Computed values

At the r2SCAN meta-GGA level, BaSr2Zn4 (space group Immm, No. 71) shows a volume of 30 Å^3/atom.
At the HSE06 hybrid DFT level, Sr2Ca2Sb2O (space group I4/mmm, No. 139) shows a volume of 28 Å^3/atom.
At the r²SCAN+rVV10 level, AuBi3 (space group R-3m, No. 166) shows a ΔH_f of 0.0 eV per atom.
According to r2SCAN meta-GGA, InGa2N3 (space group Cmc2_1, No. 36) has a κ_lat along the a axis at 300 K from the phonon Boltzmann equation in r2SCAN of 62.91 W/(m K), a r2SCAN lattice thermal conductivity κ_L in the b direction at 300 K from the phonon Boltzmann equation of 67.31 W/(m K), a c-axis phonon thermal conductivity κ_ph at T = 300 K (Boltzmann transport equation, r²SCAN meta-GGA) of 68.96 W/(m K), a Λ_50 at 300 K (phonon BTE, r2SCAN) of 441.1 nm, a r2SCAN-BTE orientationally averaged lattice thermal conductivity at 300 K in the isotopically pure limit of 70.22 W/(m K) and a fractional four-phonon contribution to the inverse lifetime of heat-carrying phonons at 300 K from Boltzmann transport theory at the r2SCAN level of 4.0 %.
According to r²SCAN+rVV10, MgHg2Cd2Te5 (space group I-4m2, No. 119) has a ΔH_f of -0.5 eV per atom.
At the r2SCAN meta-GGA level, the (100) face of Ca2Zn7Ga (space group P-4m2, No. 115) shows an E_surf of 1.0 J m-2.
According to Boltzmann equation in r²SCAN+rVV10, CdZnTeSe (space group R3m, No. 160) has a wave-like tunneling fraction of the lattice thermal conductivity at 300 K from the Boltzmann transport equation with r2SCAN of 1.07 %, a lattice thermal conductivity anisotropy ratio κ_max/κ_min at 300 K (BTE, r2SCAN) of 1.12, a minimum over directions of the lattice thermal conductivity κ_l at 300 K from r2SCAN Boltzmann transport of 6.23 W/(m K), a mean relative spectral width of the phonon modes at 300 K from Boltzmann transport theory at the r²SCAN level of 1.88 % and an isotropically averaged lattice contribution to the thermal conductivity at 300 K (vdW-corrected r2SCAN) of 6.72 W/(m K).
According to DFT (PBEsol), the (010) face of Sc4Zn (space group C2/m, No. 12) has an E_surf of 1.3 J m-2.
According to r2SCAN meta-GGA, Y2TiNi3 (space group R-3m, No. 166) has a ΔH_f of -0.3 eV per atom.
At the r²SCAN+rVV10 level, BaCaSn (space group Pnma, No. 62) (remark: with a line 91% as strong at 163 cm⁻¹) shows a strongest IR peak position of 78 cm^-1.
At the HSE06 hybrid DFT level, Ag2SnTe2Se (space group Cmc2_1, No. 36) shows an optical birefringence at a wavelength of 248 nm based on the HSE06 electronic structure of 0.296 and a n(248 nm, HSE06) of 2.53.
At the r2SCAN meta-GGA level, the (112) surface of ZnBeTe2 (space group P-4m2) shows a VBM depth below vacuum of 5.5 eV.
At the r2SCAN meta-GGA level, the (210) face of MnNiSn (space group F-43m, No. 216) shows an E_surf of 1.4 J m-2.
At the r2SCAN meta-GGA level, ThCo2Al10 (space group Cmcm, No. 63) shows an intermediate principal plasma energy normalized to the largest of 0.87, a solar absorptance α_s (flat surface) of 36 %, a visible light transmittance of a film 10 nm thick of 14 %, a plasmonic FOM (−Re ε/Im ε) at 532 nm of 0.09, a reflectivity at 532 nm of 61 % and a reflectance difference between polarizations at 532 nm of 6 points.
At the r2SCAN meta-GGA level, the (100) face of Hf4N5 (space group I4/m, No. 87) shows a WF of 2.2 eV.
According to r2SCAN meta-GGA, Sr3RhN3 (space group P63/m) has a bulk modulus K of 71 GPa.
According to phonons alone in r²SCAN, at 300 K, Cu3In2 (space group P-3m1, No. 164) has an electron λ_mfp (300 K, r2SCAN) of 19.2 nm.
According to r2SCAN meta-GGA, GaAl3N4 (space group Cm, No. 8) has a κ_lat along the a axis at 300 K from the phonon Boltzmann equation in r2SCAN of 126.48 W/(m K), a r2SCAN lattice thermal conductivity κ_L in the b direction at 300 K from the phonon Boltzmann equation of 173.15 W/(m K), a c-axis phonon thermal conductivity κ_ph at T = 300 K (Boltzmann transport equation, r²SCAN meta-GGA) of 140.45 W/(m K), a Λ_50 at 300 K (phonon BTE, r2SCAN) of 569.5 nm, a r2SCAN-BTE orientationally averaged lattice thermal conductivity at 300 K in the isotopically pure limit of 150.92 W/(m K) and a fractional four-phonon contribution to the inverse lifetime of heat-carrying phonons at 300 K from Boltzmann transport theory at the r2SCAN level of 1.9 %.
At the AMSET (on r²SCAN's bands) level, Ca4Bi6O13 (space group Amm2) shows an electron mobility (μ_e) in the PD of 26.1 cm²/Vs and a photodiode hole mobility μ_h of 5.3 cm²/Vs.
According to HSE06 hybrid DFT, CaZrGeO5 (space group P-1) has a largest eigenvalue of the HSE06 κ_l tensor at 300 K of 2.55 W/(m K).
According to r²SCAN, from the optical spectrum, NdIrGeSi (space group Cmcm, No. 63) has an intraband plasma energy ħω_p of 4.97 eV.
According to r²SCAN+rVV10, the (021) face of iodotrifluoromethane (space group Cmce, No. 64) has an E_surf of 0.1 J m-2.
According to r²SCAN, intrinsic part, bands filled at 300 K, PdAsS (space group P2_13, No. 198) has a r²SCAN intrinsic SHC for a spin current polarized along its flow direction of 105 ħ/e S/cm and a σ_SH (r2SCAN) of -31 ħ/e S/cm.
According to r²SCAN, with independent particles, LaIrAs (space group I4_1md, No. 109) (gap: HSE06, wavelength: 193, period: 100, width: 30, height: 150) has an index of refraction of the film at 193 nm of 1.98 and an imaginary part of the film's refractive index at 193 nm of 1.97.